Calculated properties

RPBE//PBE0-D3(BJ) predicts that the gas-phase reaction Al(CH3)2Cl → Al(CH2)Cl + CH4 (remark: the same calculation in ωB97M-V missed its lab check on main-group barriers) has an activation enthalpy at 298 K (one step) of 307.6 kJ/mol. PBE0-D3(BJ)//ωB97X-D3(BJ) predicts that the gas-phase oxidative addition Ir(acac)(CO)2 + CH3OH → IrH(CH3O)(acac)(CO)2 (acac: acetylacetonate) (remark: the same calculation in ωB97M-V missed its lab check on activation energies) has an activation enthalpy at 298 K (from separated reactants, singlet path) of 166.7 kJ/mol. r2SCAN-D4//ωB97X-D3(BJ) gives the gas-phase reaction MoH2Cp2 + Si(OH)4 → MoH2(OSi(OH)3)Cp + CpH (second reactant: a molecular model of a silanol, in a model with no Si-H; surface modeled: silica) (remark: not checked against measurements; the saddle lies below the separated products; part of the path wasn't followed, so the barrier may be higher) an activation enthalpy at 298 K (from separated reactants, singlet path) of 121.1 kJ/mol. ωB97M(2)//PBE0-D3(BJ) gives the gas-phase reaction Y(OiPr)3 → Y(OH)(OiPr)2 + propene (remark: not checked against measurements) an activation enthalpy at 298 K (one step) of 279.3 kJ/mol. ωB97M(2)//PBE0-D3(BJ) gives the gas-phase reaction SiH3(SH) → SiH2 + H2S (remark: not checked against measurements; the saddle lies below the separated products) an activation enthalpy at 298 K (one step) of 269.5 kJ/mol. ωB97M-V//ωB97X-D3(BJ) predicts that the gas-phase reaction MoOCl4 + Si(OOH)(OSiH3)3 → Mo(OOSi(OSiH3)3)(OH)Cl4 (second reactant: a molecular model of a hydroperoxide; surface modeled: silica) (remark: not checked against measurements; another of the model's groups binds in the highest saddle, which may lie too low) has an activation enthalpy at 298 K (from separated reactants, singlet path) of 100.4 kJ/mol. r2SCAN-D4//PBE0-D3(BJ) gives the gas-phase reaction P(OMe)3 + NH3 → P(NH2)(OMe)2 + MeOH (remark: not checked against measurements; the barrier from the reactants' complex may be much higher) an activation enthalpy at 298 K (one step, from separated reactants) of 176.1 kJ/mol. PBE0-D3(BJ) gives the gas-phase reaction Al(Me-amd)3 + H2O → Al(OH)(Me-amd)2 + HMe-amd (Me-amd: N,N'-dimethylacetamidinato) (remark: not checked against measurements; the saddle lies below the separated products; the reactants first form a complex; the barrier from the reactants' complex may be much higher) an activation enthalpy at 298 K (one step, from separated reactants) of -31.7 kJ/mol and an activation entropy at 298 K and 1 bar (one step, from separated reactants) of -203 J/(mol K).